Calculated properties

[r²SCAN+rVV10] 2-atom indium nucleus on the surface of monolayer MoSe2, most favorable lying-down configuration: minimum intra-cluster In-In bond length = 3.17 Å, nearest-neighbor distance to a surface Se atom = 2.86 Å, net Bader charge of the cluster = 0.68 e, Σm_Hirshfeld over the cluster atoms (spin only) = 1.0 Bohr magnetons, adhesion energy relative to the free cluster frozen in its supported geometry (positive = bound) = 1.35 eV
[r²SCAN+rVV10] 4-atom indium cluster on the (111) surface of silver, energetically preferred 3D or upright adsorption geometry: minimum intra-cluster In-In bond length = 3.00 Å, nearest-neighbor distance to a surface Ag atom = 2.71 Å, net Bader charge of the cluster = 0.76 e, Σm_Hirshfeld over the cluster atoms (spin only) = 0.0 Bohr magnetons, adhesion energy relative to the free cluster frozen in its supported geometry (positive = bound) = 5.29 eV